With vdW-DF-C09, we obtain for neutral tellurium on the indium site (Te_In) in a sheet of AuInTe₂ (32-site supercell, all Δμ = 0 relative to the elemental phases) (remark: doubtful: it includes the strain energy of another functional's geometry) a formation energy of 2.2 eV.
Calculations on a neutral In vacancy (6-fold site) in BaIn4Sb2 (C2/m) (28-atom cell, from the pure elements) with DFT (LDA) (remark: doubtful: it includes the strain energy of another functional's geometry) yield a formation energy of 0.7 eV.
With DFT (r2SCAN), we obtain for neutral antisite gold on the tellurium sublattice in LiLa2AuO2Te2 (P-4m2, tetragonal) (32-atom cell, from the pure elements) a formation energy of 2.2 eV.
With DFT-PBEsol, we obtain for a neutral cadmium vacancy defect (Vac_Cd) (site 3 of 6) in Cd₆Se₃Te₄Zn (P1) (28-site supercell, all Δμ = 0 relative to the elemental phases) a formation energy of 2.9 eV.
With SevenNet-0 (machine-learned potential), we obtain for a neutral fluorine vacancy defect (Vac_F) (site 1 of 2) in ClF₄K₅ (R-3m) (40-site supercell, all Δμ = 0 relative to the elemental phases) a formation energy of 3.9 eV.
Calculations on neutral phosphorus on the copper site (P_Cu) in CuIMgP (Pmm2) (32-site supercell, all Δμ = 0 relative to the elemental phases) with DFT (LDA) (remark: doubtful: it includes the strain energy of another functional's geometry) yield a formation energy of -0.6 eV.
With r2SCAN+SOC, we obtain for neutral copper in an interstitial position (Cuᵢ) in As₆Ga₅In₃P₂ (P1) (32-site supercell, all Δμ = 0 relative to the elemental phases) (remark: doubtful: it includes the strain energy of another functional's geometry) a formation energy of 1.9 eV.
Calculations on a neutral bromine vacancy defect (Vac_Br) (site 1 of 2) in Br₅ClRb₂W (I4mm) (36-site supercell, all Δμ = 0 relative to the elemental phases) with DFT-PBEsol (remark: doubtful: a missing or small moment may come from starting with too little spin, or none) yield a formation energy of 2.6 eV.
Calculations on a neutral magnesium vacancy defect (Vac_Mg) (12-fold site) in Mg₂Rh (Cmcm) (supercell size: 36 atoms, chemical potential limit: Mg-rich) with r2SCAN+D3(BJ)-ATM (remark: doubtful: it includes the strain energy of another functional's geometry) yield a formation energy of 1.0 eV.
With DFT-PBEsol, we obtain for neutral sulfur on the selenium site (S_Se) in ordered LuSe₀.₇₅S₀.₂₅ (Pm-3m) (32-site supercell, all Δμ = 0 relative to the elemental phases) a formation energy of -0.8 eV.
With DFT-PBEsol, we obtain for a neutral Cd-on-Hg antisite in Cd3Hg2Te5 (Cm) (30-atom cell, from the pure elements) a formation energy of -0.5 eV.
Calculations on a neutral selenium vacancy defect (Vac_Se) (site 3 of 3) in Nb₂PdSe₆ (C2/m) (27-site supercell, all Δμ = 0 relative to the elemental phases) with hybrid DFT (HSE06) (remark: doubtful: it includes the strain energy of another functional's geometry) yield a formation energy of 1.7 eV.
With hybrid DFT (HSE06), we obtain for a neutral Hf-on-Mn antisite in MnIn2HfO6 (R3) (40-atom cell, from the pure elements) (remark: doubtful: it includes the strain energy of another functional's geometry) a formation energy of -1.9 eV.
Calculations on a neutral Ti-on-In antisite in Ti6InBi (Pm-3) (32-atom cell, from the pure elements) with hybrid DFT (HSE06) (remark: doubtful: it includes the strain energy of another functional's geometry) yield a formation energy of -0.3 eV.
With MACE-MPA-0 (machine-learned potential), we obtain for a neutral sulfur vacancy defect (Vac_S) in a sheet of In₂S₂Se (35-site supercell, all Δμ = 0 relative to the elemental phases) a formation energy of 1.0 eV.
With SevenNet-l3i5 (machine-learned potential), we obtain for a neutral oxygen vacancy defect (Vac_O) (site 6 of 6) in AlCd₃InO₆ (R3m) (33-site supercell, all Δμ = 0 relative to the elemental phases) a formation energy of 3.6 eV.